DFT results

- OH-terminated amorphous SiO₂ (4.1 OH nm⁻²), C atom (in a molecule with no bond to the surface; bonded to H and 2 C; one of 5 alike) of intact adsorbed PhSH, coverage 0.69 per nm²: r2SCAN on r2SCAN+rVV10 geometries (remark: one small patch, and a learned potential made the glass; the surface is metastable, as it has a lower form) atoms-in-molecules (AIM) charge on C in the ground state 0.10 e, Bader charge of C with the core hole (hole charge included) -1.23 e, gain in QTAIM electron population of the adsorbate due to the core hole (exaggerates the charge transfer) 0.07, peak-to-peak variation of the initial-state carbon 1s shift among like atoms 0.26 eV